Calculated properties

We ran r²SCAN with HSE06 band edges on a film of TaGe$_2$ on diamond(001) (remark: this method failed its lab check) and found that its n-type Schottky barrier height is 4.08 eV and its p-type Schottky barrier height is 1.21 eV.

When Pm$\bar{3}$m NdHg(100) on a Fm$\bar{3}$m MnS(100) substrate is calculated with r²SCAN+rVV10 with HSE06 band edges (remark: this method failed a lab check: a barrier's change between two metals on one substrate; 4f levels left out), the n-type Schottky barrier height is 0.97 eV and the p-type Schottky barrier height is 1.85 eV.

We ran r²SCAN+rVV10 with HSE06 band edges on Fm-3m VN(100) on P-3m1 MgI2(0001) (remark: this method failed a lab check: a barrier's change between two metals on one substrate) and found that its n-type Schottky barrier height is 1.10 eV and its p-type Schottky barrier height is 3.04 eV.

When a film of ZrOs on 4H-SiC(000$\bar{1}$) is calculated with r²SCAN with HSE06 band edges (remark: this method failed its lab check), the n-type Schottky barrier height is 1.72 eV and the p-type Schottky barrier height is 1.42 eV.

When Fm$\bar{3}$m Cu(110) on a Cmce Ta$_3$I$_7$(001) substrate is calculated with r²SCAN+rVV10 with HSE06 band edges (remark: this method failed a lab check: a barrier's change between two metals on one substrate), the n-type Schottky barrier height is 0.52 eV and the p-type Schottky barrier height is 0.72 eV.

When a film of ZrZn$_2$ on AlN(0001) is calculated with r²SCAN with HSE06 band edges (remark: this method failed its lab check), the n-type Schottky barrier height is 2.14 eV and the p-type Schottky barrier height is 3.46 eV.

When P4$_2$/mnm IrO$_2$(101) on a Fm$\bar{3}$m Li$_2$O(111) substrate is calculated with r²SCAN+rVV10 with HSE06 band edges (remark: this method failed a lab check: a barrier's change between two metals on one substrate), the n-type Schottky barrier height is 4.43 eV and the p-type Schottky barrier height is 2.24 eV.

When Fm$\bar{3}$m Pd(100) on a F$\bar{4}$3m ScNiBi(100) substrate is calculated with r²SCAN+rVV10 with HSE06 band edges (remark: this method failed a lab check: a barrier's change between two metals on one substrate), the n-type Schottky barrier height is 0.28 eV and the p-type Schottky barrier height is -0.07 eV.

We ran r²SCAN with HSE06 band edges on Ti2Ga3 on diamond(111) (remark: this method failed its lab check) and found that its n-type Schottky barrier height is 3.95 eV and its p-type Schottky barrier height is 1.35 eV.

When a film of Ti$_5$Si$_3$ on α-Ga$_2$O$_3$(11$\bar{2}$0) is calculated with r²SCAN with HSE06 band edges (remark: this method failed its lab check), the n-type Schottky barrier height is 0.83 eV and the p-type Schottky barrier height is 3.80 eV.

We ran r²SCAN+rVV10 with HSE06 band edges on ML GaSe contacted by Os(10$\bar{1}$0) (remark: this method failed a lab check: a barrier's change between two contacts, against spectra) and found that its n-type Schottky barrier height is 0.962 eV and its p-type Schottky barrier height is 2.026 eV.

We ran r²SCAN with HSE06 band edges on a film of Pt on Ge(111) and found that its n-type Schottky barrier height is 0.66 eV and its p-type Schottky barrier height is -0.01 eV. In the lab, Pt on Ge shows a Schottky barrier for electrons of 0.58 eV (n-type, I-V).

We ran r²SCAN+rVV10 with HSE06 band edges on Pm$\bar{3}$m TaIr$_3$(100) on a P4/nmm SnO(001) substrate (remark: this method failed a lab check: a barrier's change between two metals on one substrate) and found that its n-type Schottky barrier height is -0.37 eV and its p-type Schottky barrier height is 0.61 eV.

When a film of ScGa on Ge(001) is calculated with r²SCAN with HSE06 band edges (remark: this method failed its lab check), the n-type Schottky barrier height is 0.30 eV and the p-type Schottky barrier height is 0.35 eV.

We ran r²SCAN+rVV10 with HSE06 band edges on P6/mmm SrAg$_5$(10$\bar{1}$0) on a P2$_1$2$_1$2 As$_2$SO$_6$(001) substrate (remark: this method failed a lab check: a barrier's change between two metals on one substrate) and found that its n-type Schottky barrier height is 1.97 eV and its p-type Schottky barrier height is 3.75 eV.

When a film of PdSb$_2$ on Si(001) is calculated with r²SCAN with HSE06 band edges (remark: this method failed its lab check), the n-type Schottky barrier height is 0.60 eV and the p-type Schottky barrier height is 0.52 eV.

We ran DFT-r2SCAN on interstitial O at the type-A CoSi$_2$(111)/Si(111) interface (1.95×10¹⁴ cm⁻²) (remark: a lone dopant may differ; an idealized interface; this method failed its lab check) and found that its n-type Schottky barrier Φ$_{Bn}$ is 0.17 eV and its Φ$_{Bp}$ is 0.60 eV.

When a film of Er$_3$Si$_5$ on GaAs(110) is calculated with r²SCAN with HSE06 band edges (remark: this method failed a lab check: a barrier's change between two contacts on one III–V crystal; this method failed a lab check: a barrier's change between two nitrides or other such compounds on Si or Ge; 4f levels left out), the n-type Schottky barrier height is 0.23 eV and the p-type Schottky barrier height is 1.00 eV.

When the amorphous Al$_2$O$_3$–GaP interface is calculated with r²SCAN with hybrid band edges (remark: a learned potential made the glass; this method failed its lab check), the conduction-band offset ΔE$_c$ (Al$_2$O$_3$ relative to GaP) is 1.898 eV and the valence-band offset ΔE$_v$ (hole barrier) is 3.115 eV.

When a film of ScPd on Ge(001) is calculated with r²SCAN with HSE06 band edges (remark: this method failed its lab check), the n-type Schottky barrier height is 0.23 eV and the p-type Schottky barrier height is 0.42 eV.

When Fm$\bar{3}$m TaC(100) on an I4/mmm Ba$_2$SnO$_4$(001) substrate is calculated with r²SCAN+rVV10 with HSE06 band edges (remark: this method failed a lab check: a barrier's change between two metals on one substrate), the n-type Schottky barrier height is 0.88 eV and the p-type Schottky barrier height is 3.54 eV.

We ran r²SCAN+rVV10 with HSE06 band edges on P21/m MoTe2(001) on P41212 TeO2(101) (remark: this method failed a lab check: a barrier's change between two metals on one substrate) and found that its n-type Schottky barrier height is 1.73 eV and its p-type Schottky barrier height is 2.40 eV.

We ran r²SCAN+rVV10 with HSE06 band edges on Al3Sc(111) on HfO2(001) (tetragonal zirconia structure) and found that its n-type Schottky barrier height is 1.45 eV.

When P4$_2$/mnm IrO$_2$(101) on a P2$_1$/c ZrO$_2$(110) substrate is calculated with r²SCAN+rVV10 with HSE06 band edges (remark: this method failed a lab check: a barrier's change between two metals on one substrate), the n-type Schottky barrier height is 2.56 eV and the p-type Schottky barrier height is 2.64 eV.